DFT (r2SCAN) run on DyPd2Sn (P63/mmc) finished: E_f = -0.92 eV atom⁻¹
DFT (r2SCAN) run on rock-salt MnO (Fm-3m) finished: E_f = -1.87 eV atom⁻¹ [experiment: formation enthalpy -385.1 kJ/mol (cubic, 298 K)]
DFT (r2SCAN) run on Li3CaC2 (P-1) finished: E_f = -0.04 eV atom⁻¹
DFT-PBE run on LiMnB4 (P6/mmm) finished: E_f = -0.21 eV atom⁻¹
DFT (r2SCAN) run on K3NbS4 (R3m) finished: E_f = -1.43 eV atom⁻¹
r2SCAN+rVV10 run on NaYCS (C2/m) finished: E_f = -1.18 eV atom⁻¹
DFT (r2SCAN) run on K2CdSnO4 (C2) finished: E_f = -1.61 eV atom⁻¹
r2SCAN+rVV10 run on Tl2PbF4 (I4/mmm) finished: E_f = -2.18 eV atom⁻¹
DFT-PBEsol run on Li2Th(CN2)3 (P6322) finished: E_f = -0.65 eV atom⁻¹
DFT (LDA) run on NaNb2S4 (P2/m) finished: E_f = -1.21 eV atom⁻¹
DFT (r2SCAN) run on Nb6AlTe (P4/nmm) finished: E_f = -0.22 eV atom⁻¹
DFT (r2SCAN) run on HfMo2O8 (P-3m1) finished: E_f = -2.55 eV atom⁻¹
DFT (r2SCAN) run on Li2MgPdO3 (Pmmn) finished: E_f = -1.89 eV atom⁻¹
DFT (r2SCAN) run on AcBiO2Se (Amm2) finished: E_f = -2.18 eV atom⁻¹
DFT (r2SCAN) run on LiBO2 (R-3c) finished: E_f = -2.45 eV atom⁻¹ [experiment: LiBO2 (P21/c): formation enthalpy -1032.2 kJ/mol (298.15 K)]
r2SCAN+rVV10 run on LiTl2LaCl6 (Fm-3m) finished: E_f = -1.98 eV atom⁻¹
r2SCAN+rVV10 run on ordered Ga0.5Al0.5Cl2 (I41/a) finished: E_f = -1.51 eV atom⁻¹
r2SCAN+D4 run on Ga2SeS (P3m1) finished: E_f = -0.71 eV atom⁻¹
r2SCAN+rVV10 run on ZnIn2Te4 (I-42m) finished: E_f = -0.47 eV atom⁻¹
r2SCAN+rVV10 run on Cs3H(SH)2 (P4/mmm) finished: E_f = -0.77 eV atom⁻¹
DFT (r2SCAN) run on SrInON (R3m) finished: E_f = -1.32 eV atom⁻¹
DFT (r2SCAN) run on MgZrO3 (R3c) finished: E_f = -3.39 eV atom⁻¹
DFT (r2SCAN) run on LaSnH (Cmcm) finished: E_f = -0.83 eV atom⁻¹
r2SCAN+rVV10 run on NaLi2PH2 (Pmc21) finished: E_f = -0.46 eV atom⁻¹